Computed values

[r²SCAN] Al7 B1 N8 (Cm), argon interstitial, ordered alloy (remark: the guest may have taken a host atom's site): Bader charge of the Ar atom (defect charge +3) = -0.13 e, Bader charge of the Ar atom (defect charge +2) = -0.13 e